Crystal & Symmetry & Case & Theory & Remark & Result \\
\hline
Zr$_3$O & P6$_3$22, No. 182 & $\mathrm{Co_{Zr}}$ defect, 1 out of 18 & HSE06 & - & N(E) within ~0.4 eV of E$_F$ 0.451 states/eV per atom; near-E$_F$ spin polarization 0.78 %; total spin moment per cell 1.226 μB; largest on-site spin moment 1.966 μB \\
Ti$_4$CuZn(110) slab & P4/mmm, No. 123 & slab thickness = 4.1 Å & GGA-PBEsol & - & specific surface energy 2.0 J/m2 \\
CdZnSnSe$_4$ & I-4, No. 82 & $\mathrm{Sb_{Sn}}$ defect, 1 out of 5 & GGA-PBEsol & doubtful: the moment doesn't fit the electron count, so bands are partly filled on this k-mesh & total spin moment per cell 0.750 μB; largest on-site spin moment 0.094 μB \\
FeAl$_2$ & Fd-3m, No. 227 & neutral $\mathrm{V_{Al}}$ defect (12-fold site), 24 atoms per supercell & LAK & - & N(E) within ~0.4 eV of E$_F$ 0.673 states/eV per atom \\
Ca4Ag2ZnGa & R-3m & (11-20) surface, 10.3 Å film & GGA-PBEsol & - & N(E) within ~0.2 eV of E$_F$ 0.734 states/eV per atom \\
BaMg$_2$AgIn & I4mm, No. 107 & $\mathrm{Zn_{Ag}}$ defect, 11.1% Zn doping & GGA-PBEsol & doubtful: it relaxed to a cell whose proportions differ from the given one's by over 8% & N(E) within ~0.4 eV of E$_F$ 0.701 states/eV per atom \\
Ti5B6 & Cmmm & Hf substituting for Ti (site 3 of 3), 1 in 20 & GGA-PBEsol & - & N(E) within ~0.4 eV of E$_F$ 0.488 states/eV per atom \\
In$_6$AlPSb$_6$ & P1, No. 1 & $\mathrm{Cd_{In}}$ defect (site 3 of 3), 1 out of 12 & r²SCAN & - & substitution energy 0.7 eV \\
Ga3PAs2 & Cmc21 & - & r2SCAN+SOC & doubtful: it includes the strain energy of another functional's geometry & ΔH$_f$ -0.5 eV per atom \\
Ba2SeH2 & P-3m1 & (10-11) surface, 17.3 Å film & TPSS & - & ionization energy 2.9 eV \\
Pb$_3$SnSe$_4$(100) slab & I4/mmm, No. 139 & slab thickness = 12.1 Å & GGA-PBEsol & - & specific surface energy 0.2 J/m2 \\
TaNbN & Cm, No. 8 & - & r²SCAN & - & a-axis lattice constant 5.299 Å; b 9.180 Å; lattice parameter c 4.957 Å; density ρ 11.89 g cm⁻³; mean nearest-neighbour distance 2.152 Å; angle between the a and c axes of the conventional cell 90.01 degrees \\